DFT results

Ba [Im-3m] was studied in PET-OMAD-S (machine-learned potential), where its bulk modulus equals 7 GPa. Measurements on it find a bulk modulus of 10.3 GPa (bcc).
2H-WSe$_{2}$ [P6$_{3}$/mmc] ((0001) plane strained biaxially by +3%) was studied in r²SCAN+rVV10, where its energy relative to the unstrained cell equals 26.37 meV/atom and its mean in-plane stress, positive in tension equals 6.518 GPa.
NbIrCo4 [F-43m] was studied in SOGGA, where its formation energy equals -0.2 eV per atom.
Within SevenNet-l3i5 (machine-learned potential), Nb5Ir [Cmmm] is found to have a formation energy of -0.2 eV per atom.
Within r²SCAN, CaTlInBr$_{3}$Cl [Cm] is found to have a mean electron effective mass of 0.57 electron masses.
Within PET-OMat-S (machine-learned potential), YMoB4 [P6/mmm] is found to have a shear modulus (Hill average) of 182.8 GPa, a Young's modulus (Hill average) of 432.5 GPa, an elastic constant C11 of 485.0 GPa, an elastic constant C12 of 60.77 GPa, an elastic constant C13 of 153.7 GPa and an elastic constant C33 of 344.9 GPa.
LiCaRuGa$_{3}$ [R3m] ((0001) plane strained biaxially by -1.5%) was studied in r²SCAN, where its volume equals 17 Å³ per atom.
Within r²SCAN+SOC, ZrPt2Cu [I4/mmm] is found to have a formation energy of -0.9 eV per atom.
Within GGA-PBEsol, In$_{3}$AlO$_{6}$ [P$\bar{6}$m2] ([11$\bar{2}$0] axis strained uniaxially by -0.8%) is found to have a computed band gap of 1.2 eV.
Within AM05+SOC, 1T-CrSe$_{2}$ is found to have a density of states within about 0.2 eV of the Fermi level of 0.624 states/eV per atom, a largest spin moment on one atom of 2.514 μB and a largest orbital moment on one atom, in size of 0.023 μB.
Within r²SCAN, ReNi$_{2}$ [Cmcm] (remark: without LO-TO splitting) is found to have a highest zone-center phonon frequency of 280 cm⁻¹.
Ga$_{5}$P$_{3}$Sb$_{2}$ [R3m] ((11$\bar{2}$0) plane strained biaxially by +2%) was studied in HISS, where its computed band gap equals 0.4 eV.